{"compound": "InGaZnO₄ in a low-density amorphous state at 4.75 g/cm³", "system": "O atom (bonded to 2 Ga and 2 Zn; 2.83 Å from the defect) at an O vacancy holding two H (charge 0; as two H on metals; the missing O was bonded to 1 In, 1 Ga and 1 Zn; nearest metals Ga at 2.0 Å, Zn at 2.2 Å, In at 2.2 Å, Ga at 3.0 Å and Zn at 3.7 Å)", "method": "r2SCAN", "remark": "such values missed their lab check; a learned potential made the glass", "quadrupole coupling C_Q of ¹⁷O [MHz]": 2.85, "field-gradient asymmetry η": 0.86}